formula & symmetry & case & theory & remark & result \\
\hline
copper manganese telluride Cu₄MnTe₄ & I4̄2m & - & PBEsol+DMFT & - & largest paramagnetic-state d-shell local moment at long times 3.815 Bohr magnetons; highest instantaneous on-site magnetic moment of the d electrons 3.925 Bohr magnetons \\
HfSn₂S₂Se₄ & C2/m & two-dimensional (2D) nanosheet, 1L nanosheet & HISS+SOC & - & ionization potential 6.73 eV \\
Au8Al & I4/mmm & - & EAM (force field) & - & atomic volume 17.0 A^3/atom \\
HfRuFeGa intermetallic & F4̄3m & (110) face, film thickness 4.3 Å & HSE06 & doubtful: it includes the strain energy of another functional's geometry & surface energy σ 1.38 J m⁻² \\
HfZrMo & I4mm & (100) surface, 6.7 Å film & HSEsol & doubtful: it includes the strain energy of another functional's geometry & surface energy σ 2.21 J m⁻² \\
Pt₃Pd₇ intermetallic & C2/m & - & LDA & doubtful: it includes the strain energy of another functional's geometry & heat of formation 0.00 eV per atom \\
SiSe₂ & P2₁/c & bismuth-on-selenium substitution (Bi_Se) (site 2 of 4), 1 in every 16 substituted & r²SCAN+D3(BJ) & - & net spin magnetic moment per cell 1 Bohr magnetons; largest single-site spin moment (m_max) 0.323 Bohr magnetons \\
calcium tin oxide Ca₂SnO₄ & Pbam & gadolinium-on-calcium substitution (Gd_Ca), 1 in every 8 substituted & B3LYP & doubtful & net spin magnetic moment per cell 6.5 Bohr magnetons; largest single-site spin moment (m_max) 6.834 Bohr magnetons \\